Ba1 O6 Pt1 Ru1 [P312] by DFT-PBEsol => lowest optical phonon at the zone centre (negative if imaginary) 88.45 cm⁻¹